DFT results

Au1 Co1 Se2 (R3̄m, #166), Mössbauer hyperfine parameters of 197Au by r2SCAN => quadrupole splitting ΔE_Q of Au -4.29 mm/s, main component V_zz of the EFG tensor at Au -40.4 ×10²¹ V/m², EFG asymmetry (Au) 0.00
Ni1 Pd4 Pt2 (Cmmm, #65) by r2SCAN+SOC => anisotropy constant K 0.036 MJ/m³, magnetocrystalline anisotropy (MCA) 0.023 meV per magnetic atom
Hf1 Mg2 O4 (C2/m, #12), Mg_Hf, in the growth regime where the defect forms most readily by r2SCAN with HSE06 band edges (remark: further charges may be stable) => energy of formation for net charge -1 with the electron chemical potential at the VBM 4.43 eV, energy of formation for net charge -2 with the electron chemical potential at the VBM 6.44 eV
Au3 Li1 Te4 Ti1 (P4̄3m, #215), Mössbauer hyperfine parameters of 197Au by r2SCAN+rVV10 => quadrupole splitting ΔE_Q of Au -0.94 mm/s, main component V_zz of the EFG tensor at Au -8.85 ×10²¹ V/m², EFG asymmetry (Au) 0.00